Computed values

compound & system & functional & remark & result \\
\hline
SnCl4 on H-terminated Si(111), all top-layer Si dangling bonds capped by H & coverage 0.87 × 10¹⁴ cm⁻², molecular state & r2SCAN+rVV10 & - & closest-contact distance between adsorbate Sn and surface H atoms not bonded to each other 2.98 Å; largest change in Sn-Cl bond length on adsorption 0.003 Å \\
non-crystalline Ta3N5 & reaction Ta-N + NH3 → Ta-NH2 + H-N of one molecule with one Ta-N bond, 2-bond average, typical sites & r2SCAN+rVV10 & barely checked against measurements; a learned potential made the glass; probably about 0.2 eV too low, to judge by coupled cluster on molecules; the search is unsure in glasses with a metal; the molecule may have easier ways to react; at some sites the attacked bond doesn't fully break & ΔE‡ (relative to the separated gas molecule and glass) 2.51 eV \\
diamond-cubic germanium & substitutional Te atom (TeGe), q = +1, spin S = 1/2 & DFT (PBEsol) & from a small supercell, whose images affect the defect strongly; the host's gap nearly or wholly closes in this functional & Te self-force constant along the softest principal axis 7.1 eV/Å²; intermediate principal value of the onsite force-constant tensor Φii of the tellurium atom 7.1 eV/Å²; on-site force constant of Te along the stiffest direction 7.5 eV/Å² \\
the gas-phase protolysis BCl3 + CH3C(O)OH → BCl2OC(CH3)(O) + HCl & - & ωB97M-V//ωB97X-D3(BJ) & - & heat of reaction ΔH at 298 K -18.9 kJ/mol; Gibbs free energy of reaction at 100 °C and 1 bar -15.5 kJ/mol; Gibbs free energy of reaction at 200 °C and 1 bar -14.3 kJ/mol; Gibbs free energy of reaction at 300 °C and 1 bar -13.2 kJ/mol; Gibbs free energy of reaction at 400 °C and 1 bar -12.1 kJ/mol \\